Simulation summary

Calculations on RuNiSi4 (R-3m) (P = 2.5 GPa) with PBEsol yield a lattice constant a of 3.840 Å, a lattice constant c of 19.31 Å, a density of 5.496 g/cm³, a mean distance to the nearest neighbour of 2.339 Å, a shortest distance from Ni to its first shell of neighbours of 2.313 Å and a longest distance from Ni to its first shell of neighbours of 2.352 Å.